Simulation summary

With MS1, we obtain for InGeP (#160) a V/N of 23 Å^3/atom.

Calculations on CoAg (#166) (ferromagnetic order) with rSCAN (remark: doubtful: it includes the strain energy of another functional's geometry) yield an enthalpy of formation of 0.4 eV/atom.

With PET-MAD-S 1.6+D3(BJ) (machine-learned potential), we obtain for stibnite (antimony sulfide) (+1.5% [001] uniaxial strain) an E_strained − E_unstrained of 0.504 meV/atom and a stress along the uniaxial loading direction (positive for tension) of 0.427 GPa.

Calculations on Hf₆Ga₂C (#123) (cell parameters taken from Ti₆Ga₂C) with PET-OMat-S (machine-learned potential) yield an elastic tensor component C44 of 120.2 GPa, a Hill-averaged Poisson ratio of 0.316, a vL (polycrystal) of 5.263 km/s, a polycrystalline shear wave velocity of 2.730 km/s and a Debye temperature from elastic constants of 366.8 K.

Calculations on CrPt₄AuP (#123) with vdW-DF2 yield a net magnetic moment μ of 0.6 μ_B/atom.

With r2SCAN, we obtain for Ga₂GeTe₄ (#119) (cell parameters taken from Sc₂GeTe₄) a DOS within ~0.2 eV of EF of 0.579 states/eV per atom.

With HSE06, we obtain for InAl₅SbAs₅ (#156) (pressure: 2 GPa) a strong-absorption edge at α = 10 × 10⁴ cm⁻¹ of 3.284 eV, a spectral reflectance at 589 nm of 26.93 %, a real part of the complex refractive index at 589 nm of 3.157, an extinction coefficient at 589 nm of 0.020, a real part of the complex refractive index at 193 nm of 1.732 and an extinction coefficient at 193 nm of 2.838.

With vdW-DF-C09, we obtain for Sr₄AuZn₃ (#25) an enthalpy of formation of -0.3 eV/atom.

Calculations on IrTe₆Br₃ (#167) with rev-vdW-DF2 yield a computed E_gap of 0.9 eV.

With PET-OMAD-S (machine-learned potential), we obtain for Ga₇P₂AsSb₄ (#160) a K0 of 57 GPa.

Calculations on Ge₃SnC₄ (#6) with PBEsol yield a V/N of 14 Å^3/atom.

With GFN1-xTB (tight binding), we obtain for Pb2Se3 (R-3c) (-0.5% biaxial strain in the (0001) plane) a V/N of 27 Å^3/atom.

Calculations on BaPbAl₄S₈ (#89) (+3% biaxial strain parallel to (100), zero out-of-plane strain) with MACE-MPA-0 (machine-learned potential) yield an E_strained − E_unstrained of 12.62 meV/atom and a mean biaxial stress (tension positive) of 2.479 GPa.

With HSE06, we obtain for TaNb₂WC₄ (#160) (ordered R3m structure with 10% unlike-atom pairs) (remark: doubtful: it includes the strain energy of another functional's geometry) an enthalpy of formation of -0.5 eV/atom.

With PBEsol, we obtain for NiCu (Pm-3m) a V/N of 11 Å^3/atom.

With r2SCAN, we obtain for VSe (vanadium monoselenide) (#194) ((0001)-plane biaxial strain: +1%) (remark: not the ground state) a computed E_gap of 0.0 eV.

With rVV10, we obtain for C26H10N4S4 (P-1) a computed E_gap of 0.4 eV.

Calculations on Nb₄GaC₂As (#187) with PET-OMAD-S (machine-learned potential) yield an elastic tensor component C44 of 141.0 GPa, a Hill-averaged Poisson ratio of 0.262, a vL (polycrystal) of 6.312 km/s, a polycrystalline shear wave velocity of 3.584 km/s and a Debye temperature from elastic constants of 490.3 K.

Calculations on NiAgCu₆ (#25) ((010)-plane biaxial strain: +2%) with PBEsol yield a DOS within ~0.2 eV of EF of 0.401 states/eV per atom, an E_strained − E_unstrained of 8.714 meV/atom and a mean biaxial stress (tension positive) of 5.528 GPa.

Calculations on TiSi2-type RuAl₂ with HISS yield a K0 of 198 GPa.

Calculations on CaCoIn (#62) (pressure: 1.5 GPa) with mBEEF yield a DOS within ~0.4 eV of EF of 0.932 states/eV per atom.

Calculations on NaLiGaSbS₄ (#10) with PET-OMAD-S (machine-learned potential) (remark: without LO-TO splitting) yield a top zone-centre optical mode of 298 cm-1.

With r²SCANh, we obtain for Cs2CdSnTeSe3 (Cm) a computed E_gap of 2.6 eV.

With r2SCAN, we obtain for SrMgSn₂Se₄ (#65) a V/N of 26 Å^3/atom.